| Crystal | Symmetry | Method | Result |
|---|---|---|---|
| Ca2TeCl2 | R-3m | r2SCAN+rVV10 | average volume per atom 29 Å³ per atom |
| RbLiSb2O6 | P-1 | r2SCAN+rVV10 | magnetic moment 0.0 μ_B/atom |
| gadolinium tungsten oxide Gd2WO6 | P2_12_12_1 | r2SCAN+U | magnetic moment 0.0 μ_B/atom |
| thallium cadmium fluoride Tl2CdF4 | C2/m | r²SCAN | average volume per atom 19 Å³ per atom |
| lithium molybdenum oxide LiMo2O4 | P-1 | r2SCAN+rVV10 | heat of formation -2.1 eV per atom |
| barium vanadium sulfide Ba3V2S8 | R-3m | PBE | heat of formation -1.5 eV per atom |
| LiNiF3 | R3c | PBE+U | static εr 8 |
| lithium iron sulfide Li3FeS4 | I-42m | PBE | maximum local magnetic moment 0.71 μ_B; Js 0.07 T; magnitude of the spin polarization at the Fermi level 98 %; energy of the lowest non-ferromagnetic order relative to the ferromagnetic state 3 meV per magnetic atom |